First-principles data

r2SCAN meta-GGA run on Ba3Ag4Ge4 in Immm finished: states at the Fermi level = 0.50 per eV per atom
r2SCAN meta-GGA run on Y₃TiGa₁₂ in P4/mmm, No. 123 finished: permittivity at 633 nm (ε1) = -9.2, permittivity at 633 nm (ε2) = 31
r2SCAN meta-GGA run on Y(CO₃)₂ in I4̄2d, No. 122 finished: volume = 11.5 Å³ per atom
r2SCAN+rVV10 run on Ag₂GeTe₃ in Cc, No. 9 finished: electron mass (at 9° from c) = 0.063 m_e, electron mass (across that direction) = 0.12 m_e